When Ag diffusion along the coincidence interface of Cu(111) with bcc Ta(110) (14:10 surface unit cells, twist angle 10.2°, in-plane strain in Ta of 3.1% and -2.7%) is calculated with GGA-PBEsol (remark: the same calculation in r2SCAN missed its lab check; an idealized interface), the E_segr vs the solute in its ground-state site in bulk Cu (<0 = bound) is -0.17 eV.